Within RPBE, nitrogen at the commensurate interface between Cu(111) and the Ta-terminated (0001) surface of trigonal Ta$_{2}$N (solute coverage 1 atom per 0.72 nm², 13:9 coincidence cell, 13.9° rotation, Ta$_{2}$N strained -1.2% and -1.2%) (remark: the same calculation in r2SCAN missed its lab check; an idealized interface, with no sites tried inside the Ta2N; the conductor would break within itself first) is found to have a Rice-Wang change in the work of separation per solute atom (negative if embrittling) (solute on the Ta2N fracture surface) of -1.76 eV. Within RPBE, Hf at the coincidence-site interface formed by joining Cu(111) to Ru(0001) (interfacial solute density of one atom per 0.72 nm², 13:12 surface cells in coincidence at 16.1°, ruthenium layer strained by -2.7% and -2.7%) (remark: the same calculation in r2SCAN missed its lab check; an idealized interface, with no sites tried inside the Ru; the conductor would break within itself first) is found to have a Rice-Wang change in the work of separation per solute atom (negative if embrittling) (solute on the Ru fracture surface) of 0.34 eV. S occupying a Ni site at the coincidence-site-lattice Σ9 (221)[1$\bar{1}$0] symmetric tilt boundary in CsCl-type NiAl (1 solute atom per 0.74 nm²) was studied in r2SCAN (remark: not checked against measurements; the cut leaves faces that lie above the crystal's plain ones), where its Rice-Wang change in the work of separation per solute atom (negative if embrittling) (solute at its most stable site on either fracture surface) equals -3.46 eV, its change in the work of separation per area (solute at its most stable site on either fracture surface) equals -0.75 J/m² and its free-surface segregation energy from a substitutional site in bulk NiAl (negative if bound) (solute at its most stable site on either fracture surface) equals -4.74 eV. interstitial oxygen at the coincidence boundary between Al$_{3}$Sc(111) and the Ta-terminated (0001) surface of WC-type TaN (solute coverage 1 atom per 0.87 nm², 1:4 coincidence cell, 0° rotation, TaN strained -1.6% and -1.6%) was studied in r2SCAN (remark: this method missed its lab check; an idealized interface, with no sites tried inside the TaN; the host has moments that may be an artifact; the conductor would break within itself first), where its Rice-Wang change in the work of separation per solute atom (negative if embrittling) (solute on the TaN fracture surface) equals -2.36 eV and its change in the work of separation per area (solute on the TaN fracture surface) equals -0.44 J/m².